DFT results

Compound; Functional; Remark; Computed slab band-gap energy [eV]
amorphous SiO2/largely crystalline HfO2 with an oxide layer of 50% Al and 50% Be, at 3.6×10¹⁴ cations/cm²; r2SCAN with HSE06's opening; "a learned potential made the glass; this method failed its lab check"; 5.031
a-SiO₂/largely crystalline HfO₂ with a mixed ThO_x–BO_x layer (75% Th, 25% B); r2SCAN with HSE06's opening; a learned potential made the glass; 5.113